Simulation summary

B3LYP-D4/C-PCM predicts that the third intermediate in the aqueous cleavage of the Si-N bond of Si(OH)3-NHSi(NH2)3 (a cluster model of silicon nitride) by water (helped by H3PO4) (3 further explicit waters, etchant at 1 mol/L, associative path; at this point: adduct) has a Si–N(leaving group) distance of 2.066 Å. B3LYP-D4/C-PCM predicts that TS2 (Si–N bond cleavage, SiCN model cluster Si(CH3)2(NH2)-NHSiH3, aqueous H3PO4 + H3O⁺ etchant) (3 further explicit waters, etchant at 1 mol/L, its parts already together, associative path; at this point: H transfer) has a Si–N(leaving group) distance of 1.801 Å and an unsigned wavenumber of the imaginary mode of 354 cm^-1. B3LYP-D4/C-PCM predicts that the fourth transition structure for aqueous hydrolysis of Si-N in Si(NH2)F2-N(SiH3)2 with help from NH3, as a cluster model of silicon nitride (3 further explicit waters, etchant at 1 mol/L, associative path; at this point: Si-O forms) has a Si–N(leaving group) distance of 1.766 Å, an unsigned wavenumber of the imaginary mode of 48 cm^-1, a silicon–oxygen separation along the forming bond of 2.550 Å and a forming bond–leaving group bond angle of 175 deg. B3LYP-D4/C-PCM gives the third reaction intermediate for HF-induced rupture of the Si-N bond in a SiF3-N(SiH3)2 cluster representing silicon nitride, in aqueous solution (1 further explicit water, etchant at 1 mol/L, associative path; at this point: adduct) a Si–N(leaving group) distance of 1.985 Å, a d(Si–O) of the new bond of 1.943 Å and a bond angle between the newly attached and departing groups of 86 deg. B3LYP-D4/C-PCM gives the third transition state in the aqueous cleavage of the Si-N bond of SiF3-N(SiH3)2 (a cluster model of silicon nitride) by HF (6 further explicit waters, etchant at 1 mol/L, associative path; at this point: 2 H transfers) a Si–N(leaving group) distance of 1.840 Å and an unsigned wavenumber of the imaginary mode of 462 cm^-1. B3LYP-D4/C-PCM gives the second transition state of NH3-aided water attack on the silicon nitride model cluster Si(OH)2F-NHSiH3 in aqueous solution (Si–N cleavage pathway) (3 further explicit waters, etchant at 1 mol/L, associative path; at this point: H transfer) a Si–N(leaving group) distance of 1.866 Å and an unsigned wavenumber of the imaginary mode of 1050 cm^-1. B3LYP-D4/C-PCM gives the third intermediate in the aqueous cleavage of the Si-N bond of Si(OSiH3)3-NHSiH3 (a cluster model of silicon oxynitride) by water (helped by NH3) (3 further explicit waters, etchant at 1 mol/L, associative path; at this point: adduct) a Si–N(leaving group) distance of 2.040 Å. B3LYP-D4/C-PCM gives the fifth transition state in the aqueous cleavage of the Si-N bond of Si(NH2)2-NH in the ring Si(NH2)2NH(SiH2NH)3 (a cluster model of silicon nitride) by water (helped by H3PO4) (3 further explicit waters, etchant at 1 mol/L, associative path; at this point: Si-O breaks) a Si–N(leaving group) distance of 1.774 Å and an unsigned wavenumber of the imaginary mode of 46 cm^-1. B3LYP-D4/C-PCM predicts that the fifth transition state in the aqueous cleavage of the Si-N bond of Si(NH2)2(OH)-NHSiH3 (a cluster model of silicon nitride) by H3PO4 (4 further explicit waters, etchant at 1 mol/L, associative path; at this point: 2 H transfers) has a Si–N(leaving group) distance of 1.877 Å and an unsigned wavenumber of the imaginary mode of 859 cm^-1. B3LYP-D4/C-PCM gives the fifth intermediate in the aqueous cleavage of the Si-N bond of Si(CH3)(NH2)2-NHSiH3 (a cluster model of SiCN) by HF2⁻ with NH4⁺ (3 further explicit waters, etchant at 1 mol/L, its parts already together, associative path; at this point: adduct) a Si–N(leaving group) distance of 2.085 Å. ωB97X-D3(BJ) predicts that the reactant complex of the gas-phase addition MoOCl4 + SiH3N(CH3)2 → Mo(N(CH3)2)(SiH3O)Cl4 (singlet) has a silicon–nitrogen distance for the bond that the reaction cleaves of 1.81 Å, a Mayer bond order for the silicon–nitrogen bond that undergoes cleavage in the reaction of 0.84, a separation of the molybdenum and nitrogen atoms between which the reaction forms a bond of 2.37 Å, a MBO(Mo–N) for the bond formed during the reaction of 0.40, a separation of the silicon and oxygen atoms between which the reaction forms a bond of 3.61 Å and a MBO(Si–O) for the bond formed during the reaction of 0.00. B3LYP-D4/C-PCM gives the first intermediate in the aqueous cleavage of the Si-N bond of Si(NHSiH3)(NH2)2-NHSiH3 (a cluster model of silicon nitride) by HF with H3PO4 (3 further explicit waters, etchant at 1 mol/L, its parts already together, associative path; at this point: adduct) a Si–N(leaving group) distance of 1.743 Å, a d(Si–F) of the new bond of 1.716 Å and a bond angle between the newly attached and departing groups of 91 deg.